Computed values

monoclinic GaZn$_{8}$Au$_{2}$ in C2/m, No. 12 by r2SCAN -> mean Bader charge on gold atoms -0.80 e, mean Bader charge on zinc atoms 0.21 e, mean Bader charge on gallium atoms -0.11 e
tetragonal MgLa$_{3}$ in I4/mmm, No. 139 by r2SCAN -> mean Bader charge on lanthanum atoms 0.16 e, mean Bader charge on magnesium atoms -0.49 e
orthorhombic LiC$_{4}$PN$_{4}$F$_{2}$ in Pbcm, No. 57 by r2SCAN -> mean Bader charge on lithium atoms 0.91 e, mean Bader charge on carbon atoms 0.60 e, mean Bader charge on phosphorus atoms 3.59 e, mean Bader charge on nitrogen atoms -1.32 e, mean Bader charge on fluorine atoms -0.80 e
monoclinic Ag$_{2}$SrGeF$_{8}$ in P2/m, No. 10 by r2SCAN -> mean Bader charge on silver atoms 0.80 e, mean Bader charge on strontium atoms 1.75 e, mean Bader charge on germanium atoms 2.79 e, mean Bader charge on fluorine atoms -0.77 e
hexagonal Zn$_{2}$Nb in P6$_{3}$/mmc, No. 194 by r2SCAN -> mean Bader charge on niobium atoms 0.68 e, mean Bader charge on zinc atoms -0.34 e
orthorhombic Cr$_{2}$ScS$_{4}$ in Imma, No. 74 by r2SCAN -> mean Bader charge on scandium atoms 1.84 e, mean Bader charge on chromium atoms 1.34 e, mean Bader charge on sulfur atoms -1.13 e
orthorhombic GaAuS$_{2}$ in Fdd2, No. 43 by r2SCAN -> mean Bader charge on gold atoms 0.17 e, mean Bader charge on gallium atoms 1.31 e, mean Bader charge on sulfur atoms -0.74 e
Sr2LaZn9 in R-3m by r2SCAN -> mean Bader charge on strontium atoms 1.24 e, mean Bader charge on lanthanum atoms 1.39 e, mean Bader charge on zinc atoms -0.43 e
rhombohedral Cu$_{4}$Sr$_{3}$RbCl$_{12}$ in R32, No. 155 by r²SCAN+U+rVV10 -> mean Bader charge on rubidium atoms 0.89 e, mean Bader charge on strontium atoms 1.63 e, mean Bader charge on copper atoms 0.72 e, mean Bader charge on chlorine atoms -0.72 e
AgNi3O2F6 in P-3m1 by r²SCAN+U -> mean Bader charge on silver atoms 1.13 e, mean Bader charge on nickel atoms 1.56 e, mean Bader charge on oxygen atoms -0.86 e, mean Bader charge on fluorine atoms -0.68 e
monoclinic AcLaNa$_{2}$Se$_{4}$ in P2/m, No. 10 by r²SCAN+rVV10 -> mean Bader charge on sodium atoms 0.86 e, mean Bader charge on lanthanum atoms 1.85 e, mean Bader charge on actinium atoms 1.98 e, mean Bader charge on selenium atoms -1.39 e
rhombohedral SnHgCl$_{2}$ in R$\bar{3}$m, No. 166 by r²SCAN+rVV10 -> mean Bader charge on mercury atoms 0.02 e, mean Bader charge on tin atoms 1.32 e, mean Bader charge on chlorine atoms -0.67 e
rhombohedral MnAg$_{2}$TlBr$_{6}$ in R3, No. 146 by r²SCAN+U+rVV10 -> mean Bader charge on thallium atoms 0.71 e, mean Bader charge on silver atoms 0.60 e, mean Bader charge on manganese atoms 1.36 e, mean Bader charge on bromine atoms -0.55 e
Mg2Co3Ga5 in C2/c by r2SCAN -> mean Bader charge on magnesium atoms 1.58 e, mean Bader charge on cobalt atoms -0.74 e, mean Bader charge on gallium atoms -0.19 e
C15H16F3NO4 in P-1 by r²SCAN+rVV10 -> mean Bader charge on carbon atoms 0.46 e, mean Bader charge on hydrogen atoms 0.08 e, mean Bader charge on oxygen atoms -1.19 e, mean Bader charge on nitrogen atoms -1.36 e, mean Bader charge on fluorine atoms -0.68 e
tetragonal Cu$_{4}$KS$_{3}$ in P4/mmm, No. 123 by r2SCAN -> mean Bader charge on potassium atoms 0.83 e, mean Bader charge on copper atoms 0.51 e, mean Bader charge on sulfur atoms -0.96 e
orthorhombic Zn$_{3}$Ca$_{4}$Si in Pmm2, No. 25 by r2SCAN -> mean Bader charge on calcium atoms 1.33 e, mean Bader charge on zinc atoms -1.21 e, mean Bader charge on silicon atoms -1.71 e
tetragonal PdIrTi$_{2}$ in P4/mmm, No. 123 by r2SCAN -> mean Bader charge on titanium atoms 1.41 e, mean Bader charge on iridium atoms -1.68 e, mean Bader charge on palladium atoms -1.15 e
SmVO4 in I41/a by r2SCAN -> mean Bader charge on samarium atoms 2.30 e, mean Bader charge on vanadium atoms 2.30 e, mean Bader charge on oxygen atoms -1.15 e
orthorhombic Ga$_{3}$La$_{3}$Si in Imm2, No. 44 by r2SCAN -> mean Bader charge on lanthanum atoms 1.29 e, mean Bader charge on gallium atoms -0.94 e, mean Bader charge on silicon atoms -1.05 e
monoclinic Sc$_{5}$YP$_{6}$ in C2/m, No. 12 by r2SCAN -> mean Bader charge on yttrium atoms 1.82 e, mean Bader charge on scandium atoms 1.72 e, mean Bader charge on phosphorus atoms -1.74 e
triclinic C$_{16}$H$_{12}$N$_{2}$O in P1, No. 1 by r²SCAN+rVV10 -> mean Bader charge on carbon atoms 0.19 e, mean Bader charge on hydrogen atoms 0.06 e, mean Bader charge on oxygen atoms -1.19 e, mean Bader charge on nitrogen atoms -1.26 e
Pd12Cu3Sn in P4/mmm by r2SCAN -> mean Bader charge on palladium atoms -0.15 e, mean Bader charge on copper atoms 0.31 e, mean Bader charge on tin atoms 0.91 e
NaBi2IrO6 in P21/c by r2SCAN -> mean Bader charge on sodium atoms 0.88 e, mean Bader charge on bismuth atoms 1.95 e, mean Bader charge on iridium atoms 1.98 e, mean Bader charge on oxygen atoms -1.12 e